The reaction O-Co(C5H5)* + H2S → O-Co(SH)* + CpH (co-reactant's ligand exchange; following O-H* + CoCp2 → O-Co(C5H5)* + CpH; the grafted Co is bonded to one O and one OH of the surface) on α-cristobalite SiO2(101) with single silanols (one OH per surface Si) at 4.9 per nm² (1.63 nm² cell) was studied in ωB97M-V//r²SCAN+rVV10 (remark: not checked against measurements; its electronic state is in doubt; the reference surface isn't in its lowest form), where its reactant adsorption energy (negative if bound) equals -0.77 eV, its E_rxn (separated products vs. separated reactants) equals -0.01 eV, its overall reaction energy at the best site found, separated reactants to separated products equals -0.13 eV and its energy of the adsorbed products relative to the separated reactants, before desorption equals -0.31 eV.

The etch step (*Si)SiF3 + Br(g) → *Si• + SiBrF3(g) (Br• breaking the last Si-Si back bond; once the site has reacted with 2 F2) on Si(111), with one F on each top Si atom (1.15 nm² cell) was studied in rev-vdW-DF2//r²SCAN+rVV10 (remark: not checked against measurements; an adsorbed atom starts beneath the surface; without the halogen atom's spin-orbit coupling), where its reactant adsorption energy before reaction (negative means binding) equals -0.14 eV, its reaction energy at infinite separation of both reactants and products equals -2.15 eV and its ΔE from separated reactants to adsorbed products, prior to desorption equals -2.47 eV.